Calculated properties

HISS predicts that Mg_Zr in monoclinic zirconia (total magnetic moment 1 μB for q = -1 and 0 μB for q = -2) (remark: one charge is never the lowest (negative U); such values missed their lab check) has a Franck–Condon shift dFC in charge state -1, from the geometry of charge state -2 of 1.51 eV, a Huang–Rhys factor S for relaxation in charge state -1 from the geometry of charge state -2 of 35, an effective phonon energy at charge -1, -1/-2 configuration coordinate of 39 meV, a Franck–Condon shift dFC in charge state -2, from the geometry of charge state -1 of 1.58 eV, a Huang–Rhys factor S for relaxation in charge state -2 from the geometry of charge state -1 of 34 and an effective phonon energy at charge -2, -1/-2 configuration coordinate of 43 meV.

HSE06 (partly with r2SCAN force constants) + T-matrix and Boltzmann transport predicts that Pt on Al's site in wurtzite AlN in P63mc (charge +1, 2 unpaired electrons, no free-carrier scattering, 1e20 defects/cm³) (remark: the same calculation in r2SCAN missed its lab check on dopants that give free carriers; leaves out scattering by the defect's spin or reorientation) has a mean phonon-defect scattering rate at 2 THz (mass perturbation only) of 9.0 ns⁻¹, a mean phonon-defect scattering rate at 3 THz (mass perturbation only) of 190 ns⁻¹, a mean phonon-defect scattering rate at 4 THz (mass perturbation only) of 500 ns⁻¹, a mean phonon-defect scattering rate at 6 THz (mass perturbation only) of 83 ns⁻¹, a mean phonon-defect scattering rate at 8 THz (mass perturbation only) of 57 ns⁻¹ and a mean phonon-defect scattering rate at 12 THz (mass perturbation only) of 76 ns⁻¹.

HSE06 at r2SCAN's lattice predicts that Li_i in gallium arsenide (GaAs) (charge +1, Td symmetry, local vibrational mode: the only one, 3-fold degenerate) has a harmonic frequency calculated in the 64-atom host supercell with one k-point of 361 cm^-1.

PBEsol on rescaled r2SCAN geometries gives Cl migration by the interstitial mechanism in HfN in Fm-3m (at rest Cl takes a site of N and pushes that atom out) (remark: not checked against measurements; the small cell strains the interstitial, raising its energy; the small cell strains the saddle, raising its energy) a 3D migration energy barrier Em without zero-point correction of 1.94 eV and an Em for 3D diffusion (incl. r2SCAN ZPE) of 1.94 eV.

r2SCAN on HSE06 geometries predicts that the (B_Si–O_N) defect complex in disilicon dinitride oxide (Si2N2O) in Cmc21, orthorhombic (charge +1, spin 1/2, about C1 symmetry, nucleus: O with 2 Si at 1.61 to 1.66 Å, 2.73 Å from the atom with the most spin) (remark: in a test radical the isotropic part was over 25% off the all-electron value) has an isotropic hyperfine interaction with the oxygen-17 nucleus of -8.50 MHz and an anisotropic ¹⁷O hyperfine coupling constant b (A∥ = a + 2b) of -4.89 MHz.

r2SCAN with HSE06 band edges + a hydrogenic model with r2SCAN's band mass gives Ag_i in inverse spinel zinc orthostannate in P4122, tetragonal (remark: a lower state may be missing; less sure for a partly filled d or f shell; the host's gap may be too narrow) a (1+/0) charge transition level above the VBM of 3.24 eV and a (1+/0) charge transition level below the CBM of 0.03 eV.

LAK on r2SCAN geometries predicts that a Ga atom (bonded to 4 O at 1.83 to 1.93 Å) (the higher in coupling of 2 such) in amorphous InGaZnO_x (In/Ga/Zn molar ratio 2/3/1) (sample 4, generated by quenching, no defect introduced) (remark: such values missed their lab check; a learned potential made the glass) has a ⁷¹Ga QCC (C_Q) of 17.0 MHz.

finite-field PBEsol predicts that those unreacted O-H bonds that were held in place (3 per cell) around the step O-SiMe3* + [AlMe2(OiPr)]2 → O-Al2Me3(OiPr)2* + SiMe4 (earlier: SiMe3(NMe2) binds at O-H and loses NMe2 as HNMe2) on α-cristobalite SiO2(101) with 4.9 single silanols per nm² (1.6 nm² cell) (remark: not checked against measurements; each bond is taken as a local mode) has a summed IR stretch intensity (before the step, E ⊥ surface) of 30 km/mol.